Simulation summary

[r2SCAN on HSE06 geometries] hexagonal La2O3 (space group P-3m1), point defect Al_{La}, charge -1, spin 1/2, about Cs symmetry, nucleus: La with 7 O at 2.41 to 2.94 Å, with the most spin, mean of 2 alike (remark: hardly checked against measurements for such a metal; the cell is far too small for this state; the orbital term is left out, and may be large; the isotropic part lacks core polarization): ¹³⁹La Fermi contact hyperfine coupling = 25.4 MHz, axial component T of the ¹³⁹La A-tensor (A∥ = a_iso + 2T) = 8.52 MHz